DFT results

## Hf2PS (P-6m2)
r²SCAN results
D_calc: 9.82 g/cm^3
signed distance to the hull of all other phases (positive above): 93 meV atom⁻¹
cohesive energy of the solid: 6.24 eV per atom
DOS at EF: 0.66 per eV per atom